| Compound | Symmetry | Case | Theory | Calculated VBM–CBM gap [eV] |
|---|---|---|---|---|
| ordered Ba0.5Ca0.5Ag2 | Pmmm | m/n superlattice, m = 1, n = 1 | v2-sregTM | 0.00 |